Computed values

Calculations on In3GaTeSeS2 [Cm] with r2SCAN+D3(BJ) yield an average distance from Ga to its 4 nearest neighbors of 2.565 angstrom and an average distance from In to its 4 nearest neighbors of 2.634 angstrom.

Calculations on TiAlSe [P4/nmm] (on the lattice of ZrAlSe) with HSE (remark: without LO-TO splitting) yield a top zone-centre optical mode of 384 cm-1.